First-principles data

| Compound | Space group | Method | Directional harmonic mean hole mass ⟨1/mh*⟩⁻¹ [m₀] | Energy difference ΔE with respect to the I4̄ ordered configuration [meV/atom] |
|---|---|---|---|---|
| orthorhombic BiGa₂AlN₄ (bismuth gallium aluminum nitride) | Ama2 | DFT-r2SCAN | 0.895 | 1.672 |